BLYP run on tantalum niobium oxide TaNbO₅ (space group Pm), neutral Li interstitial (Liᵢ), 28-atom cell, μ_i = μ_i(pure element) (remark: doubtful: it includes the strain energy of another functional's geometry) finished: formation enthalpy = -1.7 eV
SevenNet-0 (machine-learned potential) run on CdGa₂O₆Si (space group P3̄m1), neutral Cd vacancy (V_Cd), 40-atom cell, μ_i = μ_i(pure element) finished: formation enthalpy = 3.8 eV
PET-OMat-S (machine-learned potential) run on MgZr2Ti (space group P4/mmm), neutral H interstitial, 36-atom cell, from the pure elements finished: formation enthalpy = -0.7 eV
r2SCAN+D3(BJ) run on In5Ga3TeSe7 (space group Pm), neutral Se vacancy (site 3 of 7), 32-atom cell, from the pure elements finished: formation enthalpy = 2.6 eV